Mg2Sc2N2SO (I4/mmm) was studied in DFT (LDA) (remark: doubtful: it includes the strain energy of another functional's geometry), where its mixing enthalpy with respect to P4/mmm MgScNO and P4/mmm MgScNS equals 50.76 meV atom⁻¹.